a-InGaZnO₄ obtained at a quenching rate of 270 K ps⁻¹, O atom (bonded to 1 In, 1 Ga and 2 Zn; 2.81 Å from the defect) at an O vacancy with one H 2.3 Å away (charge -1; as H on metal; the missing O was bonded to 2 In and 2 Zn; the metals nearest to the vacant site are Zn at 1.6 Å, In at 1.8 Å, Zn at 1.9 Å, In at 2.3 Å and Ga at 3.4 Å) by HSE06 on r2SCAN geometries (remark: such values missed their lab check; a learned potential made the glass; it may ionize in a larger cell; metals trap two of the electrons, and in HSE06 such forms are almost never as stable as charge +1) -> ¹⁷O quadrupolar coupling constant C_Q 3.99 MHz
amorphous In-Ga mixed oxide with a molar In-to-Ga ratio of 1:1, O atom (bonded to 2 In and 1 Ga; 2.20 Å from the defect) at an O vacancy holding one H (charge -1; as H on metal; the missing O was bonded to 1 In and 2 Ga; nearest metals Ga at 2.0 Å, Ga at 2.2 Å, In at 2.3 Å, In at 2.8 Å and In at 3.5 Å) by LAK on r2SCAN geometries (remark: such values missed their lab check; a learned potential made the glass; metals trap two of the electrons, and in HSE06 such forms are almost never as stable as charge +1; includes a lasting rearrangement of the glass) -> ¹⁷O quadrupolar coupling constant C_Q 4.30 MHz
amorphous Ga-Zn mixed oxide with a molar Ga-to-Zn ratio of 2:1, O atom (neighbours Ga at 1.85 Å (which has 4 O), Zn at 1.87 Å (4 O), Zn at 1.95 Å (4 O); 3.83 Å from the defect) at an O vacancy with one H 4.1 Å away (charge -1; as H on metal; the missing O was bonded to 2 Ga and 1 Zn; the metals nearest to the vacant site are Zn at 1.3 Å, Ga at 1.4 Å, Ga at 2.5 Å, Ga at 3.3 Å and Ga at 3.7 Å) by HSE06 on r2SCAN geometries (remark: such values missed their lab check; a learned potential made the glass; metals trap two of the electrons; includes a lasting rearrangement of the glass) -> ¹⁷O quadrupolar coupling constant C_Q 5.04 MHz, EFG asymmetry parameter η 0.18
amorphous In-Ga-Zn-O (In:Ga:Zn = 3:1:2), O atom (bonded to 3 In and 1 Zn; 2.99 Å from the defect) at interstitial H (charge -1; as H on metal; nearest metals In at 1.9 Å, In at 2.0 Å, Zn at 2.3 Å, Zn at 2.8 Å and In at 3.2 Å) by LAK on r2SCAN geometries (remark: such values missed their lab check; a learned potential made the glass; usually not the lowest form at this charge) -> ¹⁷O quadrupolar coupling constant C_Q -1.53 MHz